[r²SCAN] InGa3O6 [Cm]: maximum directional lattice thermal conductivity at room temperature from the Boltzmann transport equation with r2SCAN = 15.07 W/m·K
[r²SCAN] calcite-type GaBO₃, (011̄8) face: E_surf = 1.15 J m⁻²
[r²SCAN] monoclinic Co2 Er3 Ge4 [C2/m, No. 12] (remark: 4f moments left out): net magnetic moment μ = 0.00 μ_B/atom
[r²SCAN] trigonal Lu3 S2 Se1 [P3̄m1, No. 164]: electrical resistivity due to phonon scattering at room temperature in the direction of highest conductivity, calculated with r²SCAN = 49.48 micro-ohm cm, ratio of the largest to the smallest principal resistivity calculated with r2SCAN = 1.10, Ziman resistivity ρe-ph at T = 77 K (r²SCAN) = 11.17 micro-ohm cm, temperature coefficient of the phonon-limited resistivity at room temperature in r2SCAN = 0.345 % per K, Drude relaxation time at room temperature (r2SCAN) = 3.2 fs, ħω_p (r²SCAN) = 5.44 eV
[r²SCAN] tetragonal Be1 Cu2 Ge1 Te4 [I4̄, No. 82]: maximum directional lattice thermal conductivity at room temperature from the Boltzmann transport equation with r2SCAN = 11.91 W/m·K
[HSE] ZrSnSe4 [P-3m1]: calculated VBM–CBM gap = 1.09 eV
[HSE] monoclinic Be1 Ge1 O4 Pb1 [Cm, No. 8]: calculated VBM–CBM gap = 5.16 eV
[r²SCAN] monoclinic ordered BaGe₀.₅Si₁.₅O₅ [P2₁, No. 4]: net magnetic moment μ = 0.00 μ_B/atom
[a photodiode's simulation (drift-diffusion, with HSE06's gap and carriers and r2SCAN+rVV10's spectrum)] K2Te [Fm-3m], wavelength: 850, thickness: 1500, diameter: 20, bias: 2, gap: HSE06, bands: hse06: quantum efficiency at a wavelength of 850 nm = 0.00 %, bandwidth-efficiency product = 0.00 GHz
[HSE] orthorhombic Cd1 Np1 O4 [Cmmm, No. 65]: calculated VBM–CBM gap = 3.26 eV
[r²SCAN] rhombohedral Co1 Fe6 Ge1 [R3̄m, No. 166], (011̄5) face: E_surf = 2.27 J m⁻²
[r²SCAN] tetragonal Cu8 Si1 [I4/mmm, No. 139], (100) face: E_surf = 1.71 J m⁻²
[r2SCAN+rVV10] LaSF [P4/nmm]: net magnetic moment μ = 0.00 μ_B/atom
[HSE] CrAsS3 [C2/m]: calculated VBM–CBM gap = 1.06 eV
[Ziman's formula (on r2SCAN's electron-phonon coupling, with PBEsol's spin-orbit correction)] TaMo3 [Fm-3m]: relative increase in electron-phonon resistivity with temperature at room temperature in r²SCAN (spin-orbit correction included, if any) = 0.382 % per K
[r2SCAN+rVV10] La3SnS6 [Cm], temperature: 300, grain: 20: c-axis lattice thermal conductivity at room temperature from the Boltzmann transport equation with r2SCAN = 1.47 W/m·K